First-principles data

- O2H4SeBr2 (P1): r²SCAN+D4 energy above the convex hull of competing phases 64 meV/atom
- CrLiO2 (C2/m): r²SCAN+U E_f -2.36 eV/atom
- CrBiCa2O6 (Cmc21): r²SCAN+U E_f -2.44 eV/atom
- CoNpGe (Pnma): r2SCAN meta-GGA E_f -0.49 eV/atom
- Ca(OH)2·5H2O (P1): r2SCAN meta-GGA E_f -1.26 eV/atom
- Sn3PdRu5Mg3 (I-4m2): the RPA on formation and cohesion (on PBEsol's orbitals) cohesive energy E_coh from ACFDT-RPA 4.39 eV/atom
- Te8IBr (P1): optB86b-vdW total magnetic moment per atom 0.00 μB per atom
- YGa2 (Fd-3m): r2SCAN meta-GGA total magnetic moment per atom 0.00 μB per atom
- Rb2SeO3 (P-3m1): r²SCAN+rVV10 computed bandgap energy 4.69 eV
- NiTaZr (Pnma): r2SCAN meta-GGA D_calc 10.56 g cm⁻³, energy above the convex hull of competing phases 131 meV/atom, crystal binding energy relative to isolated atoms 6.27 eV/atom, density of states at the Fermi level 0.97 per eV per atom
- VAlO4 (C2221): r²SCAN+U D_calc 1.98 g cm⁻³, energy above the convex hull of competing phases 40 meV/atom
- ThCeO4 (P4/nmm): r2SCAN meta-GGA computed band gap volume deformation potential -3.67 eV, bandgap shift per unit pressure 18.9 meV per GPa, computed dE_g^dir/d ln V -3.60 eV